Computed values

Q: What does r²SCAN+rVV10 give for Cu3Mn2O6 (No. 2)?
A: The magnetic moment is 0.45 μB per atom.

Task: estimate the DFT-r2SCAN result for TiMnAs (No. 129).
Answer: magnetic moment 0.63 μB per atom

Q: What does DFT-r2SCAN give for FeRuO3F2 (No. 38)?
A: The magnetic moment is 0.00 μB per atom.

Q: What does DFT-r2SCAN give for Ti2Mn2H (No. 74)?
A: The magnetic moment is 0.17 μB per atom.